DFT (PBEsol) predicts that V on Al's site in α-Al2O3 (space group R-3c) (charge -1, 3 unpaired electrons) has a distance from V to O (the 3 nearest O) of 2.02 Å, a stretching force constant between V and O (the 3 nearest O) of 9.1 eV/Å², a distance from V to O (the 4th to 6th nearest O) of 2.07 Å and a stretching force constant between V and O (the 4th to 6th nearest O) of 6.2 eV/Å².